Computed values

Q: What does rev-vdW-DF2 give for the reaction of adsorbed MoO₂Cl₂ with adsorbed Si(CH₃)₃ to form adsorbed MoO₂Cl and SiCl(CH₃)₃ on Mo(110)?
A: The Mo-Cl distance in the transition state (breaking bond) is 2.64 Å, the Cl-Si distance in the transition state (forming bond) is 2.57 Å, the magnitude of the transition state's imaginary frequency (rigid slab) is 170 cm-1, the net Bader charge on the adsorbate in the transition state is -2.03 e and the zero-point correction to the forward barrier is 0.02 eV.